[r²SCAN+rVV10] C5HBrClN3S in #14: m_h at 5° to [100] = 2.9 m_e, m*_h,b = 9.3 m_e, valence-band hole effective mass at an angle of 5° to the reciprocal axis c* = 22 m_e
[DFT (r2SCAN)] KSbIF3 in #2: m_h at 10° to [100] = 2.4 m_e, hole eff. mass (8° from [110]) = 2.6 m_e, out-of-plane hole effective mass (⊥ ab) = 26 m_e
[r²SCAN+rVV10] Rb2GdYS4 in #164: m_h (∥ ab) = 0.81 m_e, c-axis hole mass m_h,c = 36 m_e
[DFT (r2SCAN)] Sr2ScRhO5 in #36: hole eff. mass (a direction) = 2.1 m_e, m*_h,b = 18 m_e, c-axis hole mass m_h,c = 34 m_e
[r²SCAN+rVV10] C20H12F4N2 in #14: m*_h,b = 2.5 m_e
[r²SCAN+rVV10] C9H13NO3 in #2: valence-band hole effective mass at an angle of 5° to the reciprocal axis c* = 2.4 m_e, hole eff. mass (14° from [1−10]) = 4.9 m_e, m_h at 19° to [100] = 13 m_e
[r²SCAN+U] TiV3O8 in #1: hole eff. mass (6° from [111]) = 1.8 m_e, m_h at 7° to [100] = 2.2 m_e
[r²SCAN+rVV10] C9H12N2O5 in #4: m*_h,b = 7.5 m_e, hole eff. mass (28° from [10−1]) = 11 m_e, hole eff. mass (19° from [101]) = 38 m_e
[r²SCAN+U] RbFeOsO6 in #149: m_h (∥ ab) = 5.1 m_e
[DFT (r2SCAN)] InTa7O19 in #188: m_h (∥ ab) = 1.9 m_e, c-axis hole mass m_h,c = 11 m_e
[DFT (r2SCAN)] CaCdAsH in R-3m: m_h (∥ ab) = 0.29 m_e, c-axis hole mass m_h,c = 3.0 m_e
[DFT (r2SCAN)] Ca2PdO3 in #71: m*_h,b = 0.60 m_e, hole eff. mass (a direction) = 4.2 m_e